GeAs2, neutral As vacancy (site 4 of 4) in a sheet, 48-atom cell by DFT-LDA (remark: doubtful) -> calculated widest gap near the Fermi level 0.295 eV
Sr4Zn2Sb3P (Cm) by MACE-MPA-0 (machine-learned potential) -> volume 31 Å³ per atom
CaAg2S2 (P-3m1), Hg dopant on an Ag site, 1 out of 18 by DFT (PBEsol) -> net spin moment of the cell 0.926 μB, largest spin moment on one atom 0.169 μB
(100)-oriented Zr2Si surface (I4/mmm), d_slab = 3.9 Å by r2SCAN meta-GGA -> surface energy 1.9 J/m²
In2Ga2STe5 (Cm), neutral interstitial Ga, 30-atom supercell, referenced to the pure elements by DFT-LDA (remark: doubtful: it includes the strain energy of another functional's geometry) -> formation energy 0.5 eV
Cu2InO4 (I41/a) by DFT (PBEsol) -> density of states within about 0.4 eV of the Fermi level 0.460 states/eV per atom, spin polarisation near the Fermi level 10.35 %, largest spin moment on one atom 0.099 μB
ilmenite-type NaMnCl3 by DD-RSH-CAM -> largest spin moment on one atom 4.689 μB
Hf3Pt2NiAl3 (P-62m) by HSE06 hybrid DFT -> density of states within about 0.2 eV of the Fermi level 0.189 states/eV per atom